SiOCH, modeled as methylated amorphous SiO₂ with 2.8 Si-CH₃ and 1.4 OH per nm², reaction O-H* + Ru(EtCp)2 → O-Ru(EtCp)* + EtCpH (Ru(EtCp)2 = bis(ethylcyclopentadienyl)ruthenium) at a full inhibitor layer of butyltrihydroxysilane (bound by Si(nBu)(OH)3 → SiC4H11O3* + H*; 2.8 per nm²), surface cell area 1.45 nm² by rev-vdW-DF2//r2SCAN+rVV10 (remark: not checked against measurements; a higher saddle may lie on the way; a lower path may exist; one patch of a glass that a learned potential made; the slab may have a lower form) → apparent barrier (transition state vs. separated reactants) 3.57 eV, ΔE‡ (from the adsorbed state) 4.33 eV, increase in TS energy caused by the inhibitor, relative to the uninhibited surface, each at its best site 2.37 eV